Computed values

Task: estimate the DFT-HSE06 result for monoclinic RbHgFe2Cl8 [C2/m, monoclinic].
Answer: magnitude of the largest Fe magnetic moment within atomic spheres 3.89 μ_B, magnitude of the largest Hg magnetic moment within atomic spheres 0.33 μ_B and magnitude of the largest Cl magnetic moment within atomic spheres 0.15 μ_B

Q: What does DFT-HSE06 give for triclinic Na3FePd2O6 [P-1, triclinic]?
A: The magnitude of the largest Fe magnetic moment within atomic spheres is 4.03 μ_B, the magnitude of the largest Pd magnetic moment within atomic spheres is 0.56 μ_B and the magnitude of the largest O magnetic moment within atomic spheres is 0.27 μ_B.

Task: estimate the DFT-HSE06 result for PbNiAtO6 [P312].
Answer: magnitude of the largest Ni magnetic moment within atomic spheres 1.72 μ_B and magnitude of the largest O magnetic moment within atomic spheres 0.14 μ_B

Task: estimate the DFT-HSE06 result for monoclinic Ca3CoO6 [C2, monoclinic].
Answer: magnitude of the largest Co magnetic moment within atomic spheres 1.68 μ_B and magnitude of the largest O magnetic moment within atomic spheres 0.56 μ_B

Q: What does DFT-HSE06 give for monoclinic Na2MnGa2O6 [C2/m, monoclinic]?
A: The magnitude of the largest Mn magnetic moment within atomic spheres is 2.71 μ_B.

Task: estimate the DFT-HSE06 result for monoclinic SrCrF5 [P21/c, monoclinic].
Answer: magnitude of the largest Cr magnetic moment within atomic spheres 2.38 μ_B

Q: What does DFT-HSE06 give for weberite-type Ag2NiCrF7?
A: The magnitude of the largest Cr magnetic moment within atomic spheres is 2.41 μ_B and the magnitude of the largest Ni magnetic moment within atomic spheres is 1.76 μ_B.

Task: estimate the DFT-HSE06 result for triclinic Na3V(SO4)3 [P-1, triclinic].
Answer: magnitude of the largest V magnetic moment within atomic spheres 1.56 μ_B

Q: What does DFT-HSE06 give for monoclinic KFeGe2O6 [C2/c, monoclinic]?
A: The magnitude of the largest Fe magnetic moment within atomic spheres is 4.04 μ_B and the magnitude of the largest O magnetic moment within atomic spheres is 0.10 μ_B.

Task: estimate the DFT-HSE06 result for orthorhombic Ba3ZnP3 [Cmce, orthorhombic].
Answer: magnitude of the largest P magnetic moment within atomic spheres 0.19 μ_B

Task: estimate the DFT-HSE06 result for trigonal TlCaCeBr6 [P-31c, trigonal].
Answer: magnitude of the largest Ce magnetic moment within atomic spheres 0.99 μ_B

Task: estimate the DFT-HSE06 result for tetragonal CaMg30NiO32 [P4/mmm, tetragonal].
Answer: magnitude of the largest Ni magnetic moment within atomic spheres 1.69 μ_B